DFT results

clean (001) face of HfO2 in the monoclinic phase, surface O atom (bonded to 2 Hf, and to Mo of the adsorbate; 0.3 Å below the adsorbate-free surface's top heavy atom) beside intact adsorbed MoF6, coverage 0.95 per nm² / r2SCAN ΔSCF on r2SCAN+rVV10 geometries (remark: its lab check passed, but had no case like this; the surface is metastable, as it has a lower form; partly dissociated, with a bond stretched by over 18%; at best metastable, as a reacted form is lower; a bond of the surface opens; less sure, as electrons probably drifted into a level that the hole pulls down) / O 1s binding energy (referenced to the vacuum level of the adsorbate-free surface, calibrated to one measured line): 537.37 eV / O 1s relative binding energy (substrate line set to zero): 1.32 eV / ΔBE_final(O 1s) vs. substrate peak: -0.14 eV
(101)-oriented α-cristobalite SiO2 with a single-silanol surface concentration of 4.9 × 10¹⁴ cm⁻², surface O atom (bonded to 2 Si, and to La of the adsorbate; 1.7 Å below the adsorbate-free surface's top heavy atom) beside the adsorbed product of the step O-La(C5H5)2* + O3 → O-La(C5H5)(C5H5O3)* (earlier: LaCp3 binds at O-H and loses Cp as CpH), coverage 0.61 per nm² / HSE06 ΔSCF on r2SCAN+rVV10 geometries (remark: its lab check passed, but had no case like this; the product may have lower forms) / O 1s binding energy (referenced to the vacuum level of the adsorbate-free surface, calibrated to one measured line): 538.42 eV / O 1s relative binding energy (substrate line set to zero): 0.47 eV